Calculated properties

PBEsol + Landauer transport run on Ti substituting for Al at the Σ3 (111)[1-10] symmetric tilt grain boundary in CsCl-type RuAl, 1.62 solute atoms per nm² (remark: the same calculation in r2SCAN missed its lab check on pure metals' clean boundaries; the solute hardly binds there; the solute's site lies off the boundary plane; may not be converged) finished: specific resistance added to the clean boundary's = -0.010 fΩ m², specific resistance = 1.49 fΩ m², mean electron reflection probability = 67.4 %, Landauer conductance per area = 0.4518 ×10¹⁵ S/m²
r²SCAN + Landauer transport run on Cl at the Σ3 (111)[1-10] symmetric tilt grain boundary in bcc W, interstitial, 1.44 solute atoms per nm² (remark: this method missed its lab check on pure metals' clean boundaries; may not be converged) finished: specific resistance added to the clean boundary's = -0.23 fΩ m², specific resistance = 1.24 fΩ m², mean electron reflection probability = 51.3 %, Landauer conductance per area = 0.4123 ×10¹⁵ S/m²
PBEsol + spin-orbit coupling + Landauer transport run on Ru at the Σ11 (113)[1-10] STGB in fcc Ir, taking the place of iridium atoms, 1.17 solute atoms per square nanometre (remark: the same calculation in r2SCAN missed its lab check on pure metals' clean boundaries; the solute hardly binds there; the solute's site lies off the boundary plane; may not be converged) finished: specific resistance added to the clean boundary's = 0.010 fΩ m², specific resistance = 0.339 fΩ m², mean electron reflection probability = 39.6 %, Landauer conductance per area = 1.170 ×10¹⁵ S/m²
PBEsol + Landauer transport run on Ag at the Σ9 (114)[1-10] symmetric tilt grain boundary in fcc Cu, taking the place of copper atoms, 3.69 solute atoms per square nanometre (remark: the same calculation in r2SCAN missed its lab check on pure metals' clean boundaries; a lower structure may exist; may not be converged) finished: specific resistance added to the clean boundary's = 0.015 fΩ m², specific resistance = 0.133 fΩ m², mean electron reflection probability = 13.1 %, Landauer conductance per area = 0.9869 ×10¹⁵ S/m²
PBEsol + Landauer transport run on tantalum at the symmetric [1-10] tilt boundary Σ3 (112) of fcc rhodium, taking the place of rhodium atoms, 1.41 solute atoms per square nanometre (remark: the same calculation in r2SCAN missed its lab check on pure metals' clean boundaries; the solute hardly binds there; the solute's site lies off the boundary plane; may not be converged) finished: specific resistance added to the clean boundary's = 0.063 fΩ m², specific resistance = 0.448 fΩ m², mean electron reflection probability = 50.7 %, Landauer conductance per area = 1.131 ×10¹⁵ S/m²
PBEsol + Landauer transport run on F solute at the (11-24)[1-100] STGB in hcp Ru, taking the place of ruthenium atoms, 3.1 solute atoms per square nanometre (remark: the same calculation in r2SCAN missed its lab check on pure metals' clean boundaries; may not be converged) finished: specific resistance added to the clean boundary's = 0.114 fΩ m², specific resistance = 0.856 fΩ m², mean electron reflection probability = 60.0 %, Landauer conductance per area = 0.7009 ×10¹⁵ S/m²